formula	space group	system	theory	result
Cs3Zr2Cl9	C2/m	no spin	r2SCAN+rVV10	calculated band gap Eg 0.79 eV
MgO₆TcW	P-42₁m	-	r2SCAN+U	magnetization M 0.00 μ_B/atom